Computed values

Formula  Space group  Case  Theory  Median phonon mean free path for heat conduction [nm]  v_median of heat-carrying phonons [km s⁻¹]  τ_median of heat-conducting phonons [ps]
rhombohedral HgIn4P4S  R3m, #160  at 300 K  r2SCAN+rVV10  27  1.8  16
cubic PdP2  Pa-3, #205  at 300 K  r2SCAN meta-GGA  200  3.6  48
InAl2P3  Cc  at 300 K  r2SCAN meta-GGA  540  3.3  140
monoclinic Y5ScN6  C2/m, #12  at 600 K  r2SCAN meta-GGA  13  4.0  2.9
rhombohedral Cu3TaTeS3  R3m, #160  at 600 K  r2SCAN meta-GGA  29  2.0  15
calcite LuBO3  R-3c  at 600 K  r2SCAN meta-GGA  23  2.7  7.1
tetragonal Gd2Ge2O7  P41212, #92  at 600 K  r2SCAN meta-GGA  13  2.3  5.3
trigonal BiInTeO6  P-31c, #163  at 600 K  r2SCAN meta-GGA  10  2.3  4.5
monoclinic LaV(PO4)2  C2, #5  at 600 K  r2SCAN+U  3.1  2.9  1.2
rhombohedral Co2FeGeO6  R3, #146  at 300 K  r2SCAN+U  77  3.9  15
Y2MgMnO6  P21/c  at 300 K  r2SCAN+U  64  3.9  12
trigonal SrRuOsO6  P312, #149  at 300 K  r2SCAN meta-GGA  23  2.2  10
trigonal BaCa2Sb2  P-3m1, #164  at 300 K  r2SCAN+rVV10  35  1.8  17
CsV3O8  P21/m  at 600 K  r2SCAN meta-GGA  2.8  1.9  2.3
orthorhombic BaCu2O3  Cmmm, #65  at 300 K  r2SCAN meta-GGA  21  2.9  8.1
BiNbO4  Pnna  at 600 K  r2SCAN meta-GGA  2.1  2.0  1.4
CaMg2SbN  P4/mmm  at 600 K  r2SCAN meta-GGA  3.5  3.1  1.5
monoclinic Na5PaS5  C2/m, #12  at 600 K  r2SCAN meta-GGA  12  2.2  5.2
MgZnPdO4  Imma  at 300 K  r2SCAN meta-GGA  180  3.5  40
orthorhombic Ca3In2P4  Pnnm, #58  at 300 K  r2SCAN meta-GGA  34  2.8  9.9
monoclinic La2CoGeO6  P21/c, #14  at 300 K  r2SCAN+U  41  3.0  12
orthorhombic TmVO3  Pnma, #62  at 600 K  r2SCAN+U  20  2.8  5.8
orthorhombic Hf5Ge4  Pnma, #62  at 600 K  r2SCAN meta-GGA  27  2.5  9.5
rhombohedral Lu3AlO6  R-3, #148  at 300 K  r2SCAN meta-GGA  130  2.9  36